First-principles data

| Crystal | Space group | Method | Bulk modulus [GPa] |
|---|---|---|---|
| Cu₂PdTi | Pmmn | r2SCAN+rVV10 | 174 |
| LiCaSb | Pnma | r²SCAN | 38 |
| Mg₅STe₄ | I-4m2 | r2SCAN+rVV10 | 42 |
| AsGe₂Pd₈ | C2/m | r²SCAN | 161 |
| Fe₂(C₂O₄)(HPO₄)₂·2H₂O | P-1 | r2SCAN+U+rVV10 | 43 |
| Zr6As2O | C2/m | r²SCAN | 141 |
| magnesium thioindate | P4₁22 | r2SCAN+rVV10 | 77 |
| MgSnAsP | Cc | r²SCAN | 58 |